Computed values

We ran ωB97X-D3(BJ) on gaseous GeH(NH2)3⁺ (doublet, cation of: triaminogermane) and found that its Hirshfeld charge on the Ge atom is 0.61 e, its Hirshfeld charge on the lone H on the central Ge is 0.01 e, its least positive Hirshfeld charge on one amido ligand is 0.01 e, its most positive Hirshfeld charge on one amido ligand is 0.18 e, its Hirshfeld spin population on the Ge atom is 0.01 and its Hirshfeld spin population on the lone H on the central Ge is 0.00.